First-principles data

| Crystal | Space group | Case | Functional | Result |
|---|---|---|---|---|
| calcium palladium fluoride CaPdF₄ | I4/mcm | temp. 300 K | r²SCAN | phonon thermal conductivity in the a direction inside one 100 nm grain 4.1 W m-1 K-1; b-axis lattice thermal conductivity of a single 100 nm grain 4.1 W m-1 K-1; intragrain lattice thermal conductivity along c for a grain size of 100 nm 5.0 W m-1 K-1 |
| BiMg₂O₂(PO₄) | Pnma | - | r²SCAN | RMS atomic displacement (Bi, a axis, 298 K) 0.075 angstrom; root-mean-square displacement of bismuth atoms along b at 298 K 0.076 angstrom; square root of the c-axis mean-square displacement (MSD) of Bi at 298 K 0.081 angstrom; RMS atomic displacement (Mg, a axis, 298 K) 0.088 angstrom; root-mean-square displacement of magnesium atoms along b at 298 K 0.078 angstrom; square root of the c-axis mean-square displacement (MSD) of Mg at 298 K 0.072 angstrom |
| barium strontium oxide BaSr₃O₄ | Cmmm | mobile electrons | r2SCAN+SOC | peak τ-scaled power factor σS²/τ at 300 K 9.1 ×10¹⁰ W/(m K² s); peak τ-scaled power factor σS²/τ at 600 K 28 ×10¹⁰ W/(m K² s); peak τ-scaled power factor σS²/τ at 900 K 53 ×10¹⁰ W/(m K² s) |
| TaCo₃ intermetallic | R3̄m | - | r²SCAN | highest phonon frequency ω_max 292 cm⁻¹; centroid of the phonon DOS 192 cm⁻¹; Debye temperature ΘD based on the mean phonon frequency ⟨ω⟩ 369 K; largest phonon DOS gap 0 cm⁻¹; E_ZPE 35.7 meV per atom; specific heat at constant volume at 298 K 0.258 J/(g K) |